DFT results

* activated complex in the gas-phase protolytic reaction between Rh(CH2CHCH2)(CO)2 and HBr that yields RhBr(CO)2 and CH3CHCH2, singlet path: ωB97X-D3(BJ) distance between the Rh and C atoms of the bond being broken 2.10 Å, Mayer bond order for the Rh-C bond being cleaved 1.68, distance between the H and Br atoms of the bond being broken 1.79 Å, Mayer bond order for the H-Br bond being cleaved 0.42, Rh···Br separation in the nascent bond 2.70 Å, MBO of the forming Rh–Br bond 0.43
* transition state of the gas-phase ligand exchange Rh(EtCp)(CO)2 + AlCl3 → RhCl(CO)2 + Al(EtCp)Cl2, singlet path, step 2 of 2: ωB97X-D3(BJ) interatomic distance R(Rh-C) for the bond cleaved during the reaction 2.68 Å, Rh-C Mayer bond order (bond broken by the reaction) 0.41, interatomic distance R(Al-Cl) for the bond cleaved during the reaction 2.21 Å, Al-Cl Mayer bond order (bond broken by the reaction) 0.77, distance between the Rh and Cl atoms that become bonded in the reaction 2.41 Å, Mayer bond order of the new Rh–Cl bond made by the reaction 0.47
* gas-phase reaction (CH3C5H4)Rh(C6H8) + CH3OH → Rh(CH3O)(C6H8) + CH3C5H5, MeCpH: 1-methylcyclopentadiene, chd: 1,3-cyclohexadiene: ωB97X-D3(BJ) Rh–C interatomic distance for the bond that reacts in the first reactant 2.20 Å, Rh-C Mayer BO (reacting bond, reactant 1) 1.85, q(Rh) (Hirshfeld, reactant 1) 0.33 e, length of the hydrogen–oxygen bond that reacts in the second reactant 0.96 Å, Mayer bond order of the reacting H-O bond in the second reactant 0.98